rev-vdW-DF2 gives tetragonal MoIr₅Si₄ (space group P4/mmm) a density of states within about 0.2 eV of the Fermi level of 0.446 states/eV per atom.

SevenNet-l3i5 (machine-learned potential) predicts that monoclinic FePd₄Ni₄ (space group C2/m) has a bulk modulus of 190 GPa.